CuRhV₆ (No. 200), neutral Va_Rh, 32-atom simulation cell by PBEsol → density of states within about 0.4 eV of the Fermi level 1.193 states/eV per atom
ZnCu₃ (No. 139) by r2SCAN → density of states within about 0.4 eV of the Fermi level 0.272 states/eV per atom
SnZn₂Mg₃ (No. 123), neutral Mg_Sn, 54-atom simulation cell by vdW-DF3-opt1 → density of states within about 0.4 eV of the Fermi level 0.368 states/eV per atom
MoTi₃C₃N (No. 160), F_C (site 1 of 3), 1 in every 12 substituted by r2SCAN → density of states within about 0.4 eV of the Fermi level 0.350 states/eV per atom
Co₉B₂Si₄ (No. 121) by HSE03 → density of states within about 0.4 eV of the Fermi level 0.238 states/eV per atom, spin polarisation near the Fermi level 10.94 %, largest spin moment on one atom 1.099 μB
GaInNb₄B₂ (No. 187), Zn_Ga, 1 in every 4 substituted by r2SCAN → density of states within about 0.4 eV of the Fermi level 0.313 states/eV per atom
ZnRh₃La₂Si₄ (No. 115), neutral Zn_Si (site 1 of 3), 40-atom simulation cell by r2SCAN → density of states within about 0.4 eV of the Fermi level 0.604 states/eV per atom
Ti5ZnGa2 (C2/m), Hg substituting for Zn, 1 in 4 by LDA → density of states within about 0.4 eV of the Fermi level 1.006 states/eV per atom
Al₇AuLa₂ (No. 99), Si_Al (site 2 of 5), 1 in every 28 substituted by PBEsol → density of states within about 0.4 eV of the Fermi level 0.426 states/eV per atom
A15 Nb₃Si (No. 223), Pd_Nb, 1 in every 24 substituted by r2SCAN → density of states within about 0.4 eV of the Fermi level 0.836 states/eV per atom
InY₃N₂ (No. 194), Bi_Y (3-fold site), 1 in every 18 substituted by AM05 → density of states within about 0.4 eV of the Fermi level 0.364 states/eV per atom
Al₃ZnAg₄La₂ (No. 21), neutral Laᵢ, 30-atom simulation cell by vdW-DF2 → density of states within about 0.4 eV of the Fermi level 0.583 states/eV per atom